Crystal & System & Functional & Remark & Result \\
\hline
gaseous MoCl2(NMe2)⁻ & quintet, anion of: dichloro(dimethylamido)molybdenum & ωB97X-D3(BJ) & - & Hirshfeld charge q(Mo) 0.31 e; net charge on each Cl atom from Hirshfeld population analysis -0.45 e; Hirshfeld charge of the dimethylamido group -0.42 e; Hirshfeld N$_α$ − N$_β$ for the Mo atom 3.51; Hirshfeld N$_α$ − N$_β$ for each Cl atom 0.14; dimethylamido ligand spin population from Hirshfeld analysis 0.21 \\
gaseous Mo(CO)3(PH3) & name: tricarbonyl(phosphine)molybdenum & B2GP-PLYP-D3(BJ)//ωB97X-D3(BJ) & not checked against measurements & vertical IE 7.98 eV; adiabatic IP 7.71 eV; EA (vertical) 1.09 eV; EA_adiab 1.26 eV; VDE (anion) 1.33 eV \\
bare Si(001)-2×1 & band of the twist of SiH2 bonded to C and Si (one mode per cell) at the reacting site after the step Si2H6(g) → Si2H5* + H* (at the two atoms of one dimer (bare Si and bare C)), slab model with a cell area of 2.4 nm² & rev-vdW-DF2 & the product may have lower forms & harmonic normal-mode frequency 744 cm-1 \\
gas-phase dissociation OEt → HCHO + CH3 & parent molecule: ethoxyl radical & PBE0-D3(BJ)//ωB97X-D3(BJ) & not checked against measurements; a structure keeps a stray imaginary mode & bond dissociation energy D_0 0.76 eV \\
low-density non-crystalline InGaZnO$_4$ (mass density 5.24 g/cm³) & In atom (bonded to 6 O; 2.60 Å from the defect) at an O vacancy holding two H (charge +2; as one H on metal and a hydroxyl; the missing O was bonded to 2 Ga and 2 Zn; nearest metals Ga at 1.8 Å, Ga at 1.9 Å, Zn at 2.6 Å, Zn at 3.4 Å and Zn at 3.6 Å) & HSE06 on r2SCAN geometries & such values missed their lab check, which had only other elements; a learned potential made the glass; includes a lasting rearrangement of the glass & ¹¹⁵In quadrupolar coupling constant C_Q -179 MHz \\
In-Ga-Zn oxide (amorphous, 5:1:6 metal atomic ratio) & O atom (bonded to 2 In and 1 Zn; to 2 In and 2 Zn without the defect; 2.21 Å from the defect) at an O vacancy holding two H (charge +2; as one H on metal and a hydroxyl; the missing O was bonded to 1 In, 1 Ga and 1 Zn; nearest metals Zn at 1.7 Å, Ga at 2.0 Å, In at 2.8 Å, Zn at 3.3 Å and Zn at 3.3 Å) & HSE06 on r2SCAN geometries & such values missed their lab check; a learned potential made the glass & ¹⁷O quadrupolar coupling constant C_Q 5.13 MHz \\
ionizing electron–Se(CF$_3$)$_2$ collision producing Se(CF$_3$) + CF$_3$⁺ + 2e in the gas phase & - & PBE0-D3(BJ)//ωB97X-D3(BJ) & not checked against measurements & thermochemical threshold at 0 K 11.67 eV \\
neutral Pd atom interacting with a neutral Re atom in vacuum & b = 0 trajectory on the lowest electronic state found, as a function of relative translational energy & scalar-relativistic LDA & not checked against measurements & classical turning point at 300 eV 0.955 Å; classical turning point at 1000 eV 0.728 Å; classical turning point at 3000 eV 0.536 Å \\